With LDA, we obtain for Ba<sub>2</sub>Cu<sub>3</sub>O<sub>5</sub> (No. 65) a density of states within about 0.4 eV of the Fermi level of 0.340 states/eV per atom.

With PBEsol, we obtain for a neutral Ca vacancy (9-fold site) in BiCa<sub>5</sub>Si<sub>2</sub> (No. 69) (32-atom supercell) a density of states within about 0.4 eV of the Fermi level of 0.323 states/eV per atom.

Calculations on a substitutional Ag impurity at the Ni site in nickel diphosphide (No. 58) (x_Ag = 12.5%) with r2SCAN yield a density of states within about 0.4 eV of the Fermi level of 0.281 states/eV per atom.

Calculations on a substitutional W impurity at the Zr site (13-fold site) in Ni<sub>2</sub>Si<sub>4</sub>Zr<sub>3</sub> (No. 12) (1/9 substitution) with HISS yield a density of states within about 0.4 eV of the Fermi level of 0.272 states/eV per atom.

Calculations on a substitutional Sc impurity at the Ti site in Fe<sub>4</sub>MnTi (No. 216) (1/4 substitution) with r2SCAN (remark: doubtful) yield a density of states within about 0.4 eV of the Fermi level of 0.819 states/eV per atom, a spin polarisation near the Fermi level of -16.81 %, a net spin moment of the cell of 44.97 μB and a largest spin moment on one atom of 3.639 μB.

With optB88-vdW, we obtain for Hf<sub>2</sub>MoSi<sub>2</sub>Ta (No. 26) a density of states within about 0.4 eV of the Fermi level of 0.309 states/eV per atom.

With MVS, we obtain for Ag substituting for Cu in Pt2CuAl (P4/mmm) (1 in 8) a density of states within about 0.4 eV of the Fermi level of 0.214 states/eV per atom.

With r2SCAN, we obtain for a substitutional Sb impurity at the Bi site in BiCaCu (No. 186) (1/8 substitution) (remark: doubtful: it relaxed to a cell whose proportions differ from the given one's by over 8%) a density of states within about 0.4 eV of the Fermi level of 0.151 states/eV per atom.

Calculations on Cu<sub>2</sub>SbTi (No. 123) with r2SCAN+D3(BJ) yield a density of states within about 0.4 eV of the Fermi level of 0.442 states/eV per atom.

With WC, we obtain for AgIrO<sub>6</sub>PdPt (No. 146) a density of states within about 0.4 eV of the Fermi level of 0.633 states/eV per atom.

Calculations on a neutral La-on-Al antisite (site 1 of 3) in La2Ag3CuAl4 (P-4m2) (40-atom cell) with r2SCAN yield a density of states within about 0.4 eV of the Fermi level of 0.568 states/eV per atom.

With PBEsol, we obtain for a neutral Al-on-Fe antisite in Fe2Al3 (I4/mmm) (25-atom cell) a density of states within about 0.4 eV of the Fermi level of 0.608 states/eV per atom, a net spin moment of the cell of 0.000 μB and a largest spin moment on one atom of 0.000 μB.